Computed values

formula & symmetry & case & method & remark & surface energy [J/m2] & lab value \\
\hline
tetragonal Ni2ScSi2(100) surface & I4/mmm, tetragonal & t_film = 7.6 Å & DFT (PBE) & - & 1.88 & - \\
cubic Fe(111) surface & Fm-3m, cubic & t_film = 9.8 Å & MACE-MPA-0 (machine-learned potential) & - & 2.39 & Fe (δ, Im-3m): mean surface energy 2.08 J/m² (solid at melting point) \\
monoclinic PdPt(100) surface & C2/m, monoclinic & t_film = 4.6 Å & EAM (force field) & - & 1.92 & - \\
orthorhombic Ag2Na3F5(010) surface & Immm, orthorhombic & t_film = 9.7 Å & DFT (PBE) & - & 0.21 & - \\
ZnFeTe2 & P-3m1 & (11-20) surface, 6.3 Å film & DFT (PBE) & doubtful: it includes the strain energy of another functional's geometry & 0.47 & - \\
trigonal ordered Mg0.5Hg0.5O(11-20) surface & P3m1, trigonal & t_film = 6.7 Å & MACE-MPA-0+D3(BJ) (machine-learned potential) & - & 0.59 & - \\
zinc-blende AlP(110) surface & - & t_film = 5.8 Å & PET-OMAD-S+D3(BJ) (machine-learned potential) & - & 1.34 & - \\
Hf2ZrC3 & P-3m1 & (10-10) surface, 11.4 Å film & SevenNet-0 (machine-learned potential) & - & 3.61 & - \\